Computed values

Compound; Symmetry; Theory; Remark; Volume per atom [Å^3/atom]
Ca4PtAu; C2/c; DFT (PBEsol); -; 28.1
orthorhombic SrCrMn₂F₈; Cmmm; r2SCAN+rVV10; not the ground state; 14.4
β-PtO2; Pnnm; DFT (r2SCAN); -; 10.7
orthorhombic NaH₃O₂; Pbca; HSE06+D3; -; 8.7